First-principles data

Nb2RhAl3 (space group P63/mmc), (0001) surface, ending in half a plane of Al over Nb by DFT-r2SCAN -> electron work function 4.39 eV
cubic GdRh2(311) surface (space group Fd-3m), terminated by Gd over 3 Rh by DFT-r2SCAN -> electron work function 3.63 eV
tetragonal YPt3P(100) surface (space group P4mm), terminated by Pt2P over YPt by DFT-r2SCAN -> electron work function 5.07 eV
tetragonal LaPd2Ge2(103) surface (space group I4/mmm), terminated by Pd over Ge by DFT-r2SCAN -> electron work function 3.86 eV
hexagonal NdAgPb(10-10) surface (space group P63mc), terminated by a half layer of Nd over AgPb by DFT-r2SCAN -> electron work function 2.37 eV
Sb2TeSe5 (space group Cmcm), (010) surface, ending in 2 Se over 2 Se and 2 Sb by r2SCAN+rVV10 -> electron work function 5.23 eV
hexagonal Zr6CoGa2(0001) surface (space group P-62m), terminated by Zr3Co over Zr3Ga2 by DFT-r2SCAN -> electron work function 3.33 eV
tetragonal Y2Pd2In(201) surface (space group P4/mbm), terminated by Pd over Y by DFT-r2SCAN -> electron work function 3.56 eV
hexagonal YCuIn(10-10) surface (space group P-62m), terminated by YCuIn over In by DFT-r2SCAN -> electron work function 3.95 eV
cubic PtSbS(210) surface (space group P213), terminated by S over S and 2 Pt by DFT-r2SCAN -> electron work function 4.94 eV
BaFe2Al9 (space group P6/mmm), (11-20) surface, ending in half a plane of Al over 2 Al and BaFe2Al3 by DFT-r2SCAN -> electron work function 3.90 eV
orthorhombic La2Cu3Ga(111) surface (space group Fmmm), terminated by 2 Cu over 2 La by DFT-r2SCAN -> electron work function 3.21 eV
tetragonal Ti2Cu3(101) surface (space group I4/mmm), terminated by Cu over Cu and Cu by DFT-r2SCAN -> electron work function 4.27 eV
orthorhombic Y4RhPd3(010) surface (space group Pmm2), terminated by Y2RhPd over Y2Pd2 by DFT-r2SCAN -> electron work function 3.41 eV
orthorhombic TaNb2B4(101) surface (space group Immm), terminated by B over Nb by DFT-r2SCAN -> electron work function 4.22 eV
hexagonal NdNiAl(0001) surface (space group P-62m), terminated by Nd3Ni over Ni2Al3 by DFT-r2SCAN -> electron work function 3.06 eV
monoclinic Zr6C3N2(10-1) surface (space group C2/m), terminated by Zr over Zr4C3N2 by DFT-r2SCAN -> electron work function 3.06 eV
monoclinic TaW(001) surface (space group Cm), terminated by Ta over Ta and W by DFT-r2SCAN -> electron work function 3.81 eV
orthorhombic CaPd3P(100) surface (space group Aea2), terminated by a half layer of Ca over Pd by DFT-r2SCAN -> electron work function 3.06 eV
CeCoIn5 (space group P4/mmm), (100) surface, ending in half a plane of In over CeCoIn2 by DFT-r2SCAN -> electron work function 4.05 eV
L10 TiGa(110) surface, terminated by TiGa over TiGa by DFT-r2SCAN -> electron work function 4.09 eV
orthorhombic Ca3Ag4Ge4(100) surface (space group Immm), terminated by Ca3Ag4Ge4 over Ca3Ag4Ge4 by DFT-r2SCAN -> electron work function 3.82 eV
L10 PtZn (space group P4/mmm), (101) surface, ending in PtZn over PtZn by DFT-r2SCAN -> electron work function 5.02 eV
La3NiSi3 (space group Imm2), (011) surface, ending in La over La, Si and Ni by DFT-r2SCAN -> electron work function 2.49 eV
YSc2Zn (space group Immm), (011) surface, ending in Y over Sc by DFT-r2SCAN -> electron work function 3.21 eV
hexagonal Lu2In(10-10) surface (space group P63/mmc), terminated by LuIn over 2 Lu by DFT-r2SCAN -> electron work function 3.61 eV
Ca3Cu2Al7 (space group R-3m), (10-11) surface, ending in Al over Ca and Cu by DFT-r2SCAN -> electron work function 3.40 eV
tetragonal Ti2Ga3(110) surface (space group P4/m), terminated by Ti over 2 Ga by DFT-r2SCAN -> electron work function 3.85 eV
orthorhombic MgNiO3(100) surface (space group Pnma), terminated by 2 O over Mg by r2SCAN+U -> electron work function 6.68 eV
Pt5SnSi (space group P4/mmm), (001) surface, ending in PtSn over 2 Pt by DFT-r2SCAN -> electron work function 4.72 eV
tetragonal CeCo2Si2(001) surface (space group I4/mmm), terminated by Si over 2 Co by DFT-r2SCAN -> electron work function 4.81 eV
Sc2IrPt (space group P4/mmm), (100) surface, ending in half a plane of IrPt over 2 Sc by DFT-r2SCAN -> electron work function 4.10 eV